1. gaseous Ni(dmamp)⁻, anion of: (1-dimethylamino-2-methyl-2-propoxo)nickel: ωB97M-V//ωB97X-D3(BJ) (remark: a ground state's spin is unsure) ground-state spin multiplicity 3
2. gaseous In(OiPr): ωB97M-V//PBE0-D3(BJ) ground-state spin multiplicity 1
3. gaseous FeF3⁺, cation of: iron trifluoride: ωB97M-V//ωB97X-D3(BJ) ground-state spin multiplicity 5
4. gaseous In(tBu)2⁻, anion of: bis(tert-butyl)indium: ωB97M-V//ωB97X-D3(BJ) ground-state spin multiplicity 1
5. gaseous Ti(OiPr)3⁻, anion of: triisopropoxotitanium: ωB97M-V//ωB97X-D3(BJ) ground-state spin multiplicity 1
6. gaseous c-C4F7⁺, cation of: heptafluorocyclobutyl radical: ωB97M-V//ωB97X-D3(BJ) ground-state spin multiplicity 1
7. gaseous Si2, name: disilicon: ωB97M-V//ωB97X-D3(BJ) ground-state spin multiplicity 3
8. gaseous CoOI2, name: diiodooxocobalt: ωB97M-V//ωB97X-D3(BJ) (remark: a ground state's spin is unsure) ground-state spin multiplicity 6
9. gaseous NiCl2(NHMe2)⁻, anion of: dichloro(dimethylamine)nickel: ωB97M-V//ωB97X-D3(BJ) ground-state spin multiplicity 2
10. gaseous RuF(NH2)⁻, anion of: amidofluororuthenium: ωB97M-V//ωB97X-D3(BJ) ground-state spin multiplicity 4
11. gaseous RuH(CO), name: carbonylhydridoruthenium: ωB97M-V//ωB97X-D3(BJ) ground-state spin multiplicity 2
12. gaseous V(OMe)2, name: dimethoxovanadium: ωB97M-V//ωB97X-D3(BJ) ground-state spin multiplicity 4
13. gaseous MoCl5⁺, cation of: molybdenum pentachloride: ωB97M-V//ωB97X-D3(BJ) ground-state spin multiplicity 1
14. gaseous Ru(OAc)⁺, cation of: (acetato)ruthenium: ωB97M-V//ωB97X-D3(BJ) ground-state spin multiplicity 3
15. gaseous CoCp(CO)(PEt3): ωB97M-V//PBE0-D3(BJ) ground-state spin multiplicity 1
16. gaseous Cu(OMe): ωB97M-V//PBE0-D3(BJ) ground-state spin multiplicity 1
17. gaseous Co(OH)⁺, cation of: hydroxocobalt: ωB97M-V//ωB97X-D3(BJ) ground-state spin multiplicity 4
18. gaseous CoCl2(tmeda)⁺, cation of: dichloro(tetramethylethylenediamine)cobalt: ωB97M-V//ωB97X-D3(BJ) ground-state spin multiplicity 5
19. gaseous TiF3⁻, anion of: titanium trifluoride: ωB97M-V//ωB97X-D3(BJ) ground-state spin multiplicity 1
20. gaseous RuO2I2⁻, anion of: diiododioxoruthenium: ωB97M-V//ωB97X-D3(BJ) ground-state spin multiplicity 2
21. gaseous Mn(O2CH)2, name: bis(formato)manganese: ωB97M-V//ωB97X-D3(BJ) ground-state spin multiplicity 6
22. gaseous ReO(NMe2)⁺, cation of: (dimethylamido)oxorhenium: ωB97M-V//ωB97X-D3(BJ) ground-state spin multiplicity 4
23. gaseous MnH(CO)⁺, cation of: carbonylhydridomanganese: ωB97M-V//ωB97X-D3(BJ) ground-state spin multiplicity 6
24. gaseous CoCl2(SMe2)⁺, cation of: dichloro(dimethyl sulfide)cobalt: ωB97M-V//ωB97X-D3(BJ) (remark: a ground state's spin is unsure) ground-state spin multiplicity 5
25. gaseous CFI2⁻, anion of: fluorodiiodomethyl radical: ωB97M-V//ωB97X-D3(BJ) ground-state spin multiplicity 1
26. gaseous RuF5, name: ruthenium pentafluoride: ωB97M-V//ωB97X-D3(BJ) ground-state spin multiplicity 4
27. gaseous Ta(OEt)4⁺, cation of: tetraethoxotantalum: ωB97M-V//ωB97X-D3(BJ) ground-state spin multiplicity 1
28. gaseous CoI(CO)3⁻, anion of: tricarbonyliodocobalt: ωB97M-V//ωB97X-D3(BJ) ground-state spin multiplicity 2
29. gaseous [Mo(OiPr)4]2: ωB97M-V//PBE0-D3(BJ) (remark: a ground state's spin is unsure) ground-state spin multiplicity 5
30. gaseous Ru(dmamp)2, dmamp: 1-dimethylamino-2-methyl-2-propoxo: ωB97M-V//PBE0-D3(BJ) ground-state spin multiplicity 3
31. gaseous W(CO)2(N2)⁺, cation of: dicarbonyl(dinitrogen)tungsten: ωB97M-V//ωB97X-D3(BJ) ground-state spin multiplicity 4
32. gaseous SbHF⁻, anion of: fluorohydridoantimony: ωB97M-V//ωB97X-D3(BJ) ground-state spin multiplicity 1